Computed values

formula & method & remark & Δ$_{r}$E for separately adsorbed species [eV] \\
\hline
surface step NiHCl* + H* ⟶ NiCl* + H$_{2}$* on Ni$_{2}$Al$_{3}$(10$\bar{1}$1) terminated by Al & r2SCAN+rVV10//rev-vdW-DF2 & this method puts whole depositions too far uphill & 0.97 \\
reaction IrCp(CO)* → Ir(CO)* + (Cp)* on Ir(100) & RPBE//rev-vdW-DF2 & this method puts whole depositions too far uphill; an adsorbate's ring lies on the surface, and has nearly left its metal & -0.54 \\